First-principles data

According to r2SCAN shifted to the HSE06 gap, Ba3SrSi2 [Pmc2_1] has a n_a(589 nm) of 3.45, an index of refraction along b at a wavelength of 589 nm of 3.59 and an index of refraction along c at a wavelength of 589 nm of 4.06. According to r2SCAN shifted to the HSE06 gap, Sr2Ti4O9F2 [C2/m] has a RI (λ = 589 nm, ⊥ ab plane) of 2.09, an index of refraction along b at a wavelength of 589 nm of 2.11 and a n_a(589 nm) of 2.15. At the r2SCAN shifted to the HSE06 gap level, Bi2Cu(SeO3)4 [P21/c] shows an index of refraction along b at a wavelength of 589 nm of 1.95, a n (λ = 589 nm, E at 13° to c) of 1.97 and a real part of the refractive index at 589 nm with the electric field 18° off the a axis of 1.99. According to r2SCAN shifted to the HSE06 gap, Ag3V4O12 [P1] has a 589 nm refractive index along an indicatrix axis inclined at 27° to b of 2.37, a real part of the refractive index at 589 nm with the electric field 10° off the a axis of 2.65 and an index of refraction at 589 nm almost perpendicular to the ab-plane of 2.86. At the r2SCAN shifted to the HSE06 gap + SOC level, Cs2KNpO5 [Immm] shows a n_a(589 nm) of 1.93, an index of refraction along b at a wavelength of 589 nm of 1.90 and an index of refraction along c at a wavelength of 589 nm of 1.93. At the r2SCAN+rVV10 shifted to the HSE06 gap level, AgPbCl3 [Cm] shows a real part of the refractive index at 589 nm with the electric field 5° off the a axis of 2.07, an index of refraction along b at a wavelength of 589 nm of 2.15 and an index of refraction at 589 nm almost perpendicular to the ab-plane of 2.16. At the r2SCAN shifted to the HSE06 gap + SOC level, HgCd4Te5 [R3m] shows a real part of the refractive index at 589 nm with the electric field perpendicular to c of 3.12 and an index of refraction along c at a wavelength of 589 nm of 3.19. At the r2SCAN shifted to the HSE06 gap + SOC level, Cs2K2HgBi2 [R-3m] shows a real part of the refractive index at 589 nm with the electric field perpendicular to c of 2.59 and an index of refraction along c at a wavelength of 589 nm of 4.28. According to r2SCAN shifted to the HSE06 gap, BaAgMgF7 [P2_1/c] has a real part of the refractive index at 589 nm with the electric field 19° off the a axis of 1.75, an index of refraction along b at a wavelength of 589 nm of 1.80 and a n (λ = 589 nm, E at 22° to c) of 1.82. According to r2SCAN+U shifted to the HSE06 gap, KY2MnO5 [Immm] has a n_a(589 nm) of 2.03, an index of refraction along b at a wavelength of 589 nm of 1.96 and an index of refraction along c at a wavelength of 589 nm of 2.04. According to r2SCAN shifted to the HSE06 gap + SOC, NaAtO3 [Pnma] has a n_a(589 nm) of 2.03, an index of refraction along b at a wavelength of 589 nm of 2.29 and an index of refraction along c at a wavelength of 589 nm of 2.22. According to r2SCAN shifted to the HSE06 gap, CmFeAsO [P4/nmm] has a real part of the refractive index at 589 nm with the electric field perpendicular to c of 4.87 and an index of refraction along c at a wavelength of 589 nm of 3.38. At the r2SCAN+rVV10 shifted to the HSE06 gap level, (H3O)TcO4 [P1] shows a n_a(589 nm) of 2.01, a 589 nm refractive index along an indicatrix axis inclined at 12° to b of 2.01 and a n (λ = 589 nm, E at 27° to c) of 2.06. At the r2SCAN shifted to the HSE06 gap level, Na4IrO5 [I4] shows a real part of the refractive index at 589 nm with the electric field perpendicular to c of 2.67 and an index of refraction along c at a wavelength of 589 nm of 2.11. At the r2SCAN+rVV10 shifted to the HSE06 gap level, KAuCl2 [R-3m] shows a real part of the refractive index at 589 nm with the electric field perpendicular to c of 1.58 and an index of refraction along c at a wavelength of 589 nm of 1.77. At the r2SCAN+rVV10 shifted to the HSE06 gap level, Hg5At2 [C2/m] shows an index of refraction at 589 nm almost perpendicular to the ab-plane of 3.68, a real part of the refractive index at 589 nm with the electric field 6° off the a axis of 5.07 and an index of refraction along b at a wavelength of 589 nm of 4.38.